Calculated properties

- 2H-tungsten(IV) selenide (space group #194), phosphorus–nitrogen complex (PSe–NSe), 2H, exp. lattice, Q = 0, C1 point symmetry: hybrid DFT (HSE06) mean distance from N to 3 W neighbours (for the defect's N) 1.987 Å, mean distance from P to 3 W neighbours (for the defect's P) 2.409 Å